Simulation summary

Within HSE06 ΔSCF, a Si atom (bonded to 1 H at 1.49 Å, 1 O at 1.64 Å and 2 Si at 2.33 Å; 1.2 Å into the Si from the interface) in a stack of SiO$_{2}$/Si(001) stack (remark: atoms' shifts narrowly missed their lab check; one small model of the interface; the frozen core made Si's shifts 12% too large in test molecules) is found to have a core-level Si 2p binding-energy shift (relative to the mean line inside the Si) of 0.97 eV.
A Si atom (bonded to 3 C at 1.89 to 1.91 Å; 0.0 Å from the defect's centre; 0.7 Å into the 4H-SiC from the interface at the Si face (0001) of 4H-SiC) at a Si dangling bond (backed by three C) (charge 0; spin moment 1 μB; 0.7 Å into the 4H-SiC from the interface at the Si face (0001) of 4H-SiC) in a stack of SiO$_{2}$ on the {0001} faces of 4H-SiC (structural model 3) was studied in HSE06 ΔSCF (remark: atoms' shifts narrowly missed their lab check; one small model of the interface; the mean of any spin-split line; the frozen core made Si's shifts 12% too large in test molecules), where its core-level Si 2p binding-energy shift (relative to the mean line inside the 4H-SiC without the defect) equals -0.19 eV.
The S-F pair (S$_{Si}$–F$_{i}$) in diamond cubic Si (charge +1, atom: Si with 1 S at 2.30 Å and 3 Si at 2.34 to 2.37 Å, 2.3 Å from the defect) was studied in HSE06 ΔSCF on r²SCAN geometries (remark: such values missed their lab check; one k-point can split like atoms by about 0.3 eV; the frozen core may make Si's shifts 10 to 20% too large), where its core-level Si 2p binding-energy shift (relative to the perfect crystal) equals 1.12 eV.